Calculated properties

crystal; symmetry; case; functional; result
NbScSi2O8; I-4m2, No. 119; temperature: 300 K; r2SCAN; "third-order force as a percentage of the second-order force for classical thermal displacements 12; 100 × τ_4ph⁻¹/τ_total⁻¹ for heat-carrying modes 4; percentage contribution of tunneling to thermal conductivity 3"
HgMg3O4; Pmn21, No. 31; -; r2SCAN; "highest electromechanical coupling k² in the thickness-shear mode 18.5 %; maximum e31,f 1.37 C m⁻²; maximum energy harvesting figure of merit 19.7 GPa"
Pd4TiZr2Sb4; I-42m, No. 121; -; r2SCAN; "highest phonon frequency ω_max 240 cm^-1; ωLO,max at Γ 238 cm^-1; mean vibrational frequency 153 cm^-1; θD (from mean phonon frequency) 294 K; width of the widest forbidden frequency range between phonon bands 0 cm^-1; zero-point energy correction 28.5 meV per atom"
Ti2ZrN4; Cmcm, No. 63; -; HSE06+SOC; "thermopower S (undoped, a direction, 300 K) -46 μV/K; thermopower S (undoped, a direction, 600 K) -69 μV/K; thermopower S (undoped, a direction, 900 K) -77 μV/K; Seebeck coefficient along b at zero doping and T = 300 K -11 μV/K; Seebeck coefficient along b at zero doping and T = 600 K -21 μV/K; Seebeck coefficient along b at zero doping and T = 900 K -22 μV/K"